First-principles data

When a cadmium atom occupying an aluminum lattice site (site 2 of 2) in In5Al2As7 (space group P1) (1 out of 4) is calculated with DFT-PBEsol, the theoretical gap between the highest occupied and lowest unoccupied levels is 0.000 eV.
We ran DFT-r2SCAN on CdHg2Te3 (space group P3m1) and found that its theoretical gap between the highest occupied and lowest unoccupied levels is 0.000 eV.
We ran HISS on a phosphorus atom occupying a selenium lattice site (site 2 of 2) in a sheet of ordered MoS0.5SeTe0.5 (1 out of 12) and found that its theoretical gap between the highest occupied and lowest unoccupied levels is 0.911 eV, its net μ_spin per cell is 1 Bohr magnetons and its maximum local spin moment is 0.262 Bohr magnetons.
When a bromine atom occupying a selenium lattice site in HfZr2S4Se2 (space group P-3m1) (1 out of 8) is calculated with HSE06+D3(BJ), the theoretical gap between the highest occupied and lowest unoccupied levels is 0.000 eV.
We ran HSE06+D3(BJ) on a neutral Sb vacancy (site 5 of 5) in BiSb5Se2Te7 (space group P3m1) (45-atom cell) and found that its theoretical gap between the highest occupied and lowest unoccupied levels is 0.000 eV.
When a neutral Sn-on-Si antisite (next to 1 Ge and 3 Sn) in Sn3Ge5Si4 (space group Cm) (36-atom cell) is calculated with DFT-r2SCAN, the theoretical gap between the highest occupied and lowest unoccupied levels is 0.000 eV.
When an antimony atom occupying a tin lattice site (next to 6 Te) in PbSn4STe4 (space group I4/mmm) (12.5% Sb doping) is calculated with LAK, the theoretical gap between the highest occupied and lowest unoccupied levels is 0.000 eV.
When a neutral arsenic vacancy (site 4 of 4) in InAl5As6 (space group R3) (cell size N_atoms = 24) is calculated with DFT-r2SCAN, the theoretical gap between the highest occupied and lowest unoccupied levels is 0.000 eV.
We ran DFT-HSE06 on a neutral germanium-on-sulfur antisite (site 7 of 9) in ordered Sn0.8Ge0.2S0.9Se0.1 (space group P1) (cell size N_atoms = 40) and found that its theoretical gap between the highest occupied and lowest unoccupied levels is 0.000 eV.
When P substituting for Sb (site 3 of 4) in Ga2AsSb (space group P1) (1 in 8) is calculated with BLYP+D3, the theoretical gap between the highest occupied and lowest unoccupied levels is 0.026 eV.
When a lead atom occupying a magnesium lattice site in beta-Mg2Si (1 out of 16) is calculated with DFT-PBEsol, the theoretical gap between the highest occupied and lowest unoccupied levels is 0.000 eV.
When a cobalt atom occupying a niobium lattice site in Nb2O5 (space group C2/m) (12.5% Co doping) is calculated with DFT-r2SCAN, the theoretical gap between the highest occupied and lowest unoccupied levels is 0.961 eV.
We ran r2SCAN+rVV10 on Fe substituting for Ga in In3GaAs3Sb (space group R3m) (1 in 4) (remark: doubtful: the moment doesn't fit the electron count, so bands are partly filled on this k-mesh) and found that its theoretical gap between the highest occupied and lowest unoccupied levels is 0.000 eV.
When a platinum atom occupying a silver lattice site in stannite-type Ag2ZnSnS4 (1 out of 8) is calculated with DFT-r2SCAN, the theoretical gap between the highest occupied and lowest unoccupied levels is 0.000 eV.
We ran SOGGA on Hg substituting for Na in KNa2VO4 (space group I-42m) (1 in 8) and found that its theoretical gap between the highest occupied and lowest unoccupied levels is 0.160 eV.
When a neutral mercury vacancy (site 1 of 4) in Mg2CdHg4Te7 (space group Cm) (cell size N_atoms = 42) is calculated with WC, the theoretical gap between the highest occupied and lowest unoccupied levels is 0.000 eV.
When ordered In0.5Ga1.5NAs (space group R3m) is calculated with DFT-HSE06, the theoretical gap between the highest occupied and lowest unoccupied levels is 0.000 eV.
When a neutral S-on-Pd antisite in PdSnS (space group Pca21) (24-atom cell) is calculated with DFT-PBEsol, the theoretical gap between the highest occupied and lowest unoccupied levels is 0.073 eV.
When a neutral Br-on-Mn antisite in RbMnCl2Br (space group I4/mcm) (40-atom cell) is calculated with DD-r2SCANH (remark: doubtful), the theoretical gap between the highest occupied and lowest unoccupied levels is 1.132 eV.
We ran DFT-PBEsol on Ge7C (space group Imm2) and found that its theoretical gap between the highest occupied and lowest unoccupied levels is 0.000 eV.
When In4BiTe2 (space group I41/amd) is calculated with DFT-HSE06, the theoretical gap between the highest occupied and lowest unoccupied levels is 0.000 eV.
We ran LC-ωPBE on a neutral Br vacancy (site 1 of 3) in AgPbBr3 (space group Pm) (35-atom cell) and found that its theoretical gap between the highest occupied and lowest unoccupied levels is 5.791 eV, its net μ_spin per cell is 1 Bohr magnetons and its maximum local spin moment is 0.166 Bohr magnetons.
We ran DFT-PBEsol on Rh substituting for Zn in zinc-blende ZnS (space group F-43m) (6.25% Rh) and found that its theoretical gap between the highest occupied and lowest unoccupied levels is 0.478 eV.
When a neutral palladium vacancy (next to 1 Se and 5 Te) in ordered PdTe1.5Se0.5 (space group P2_1) (cell size N_atoms = 24) is calculated with vdW-DF3-opt2, the theoretical gap between the highest occupied and lowest unoccupied levels is 0.000 eV.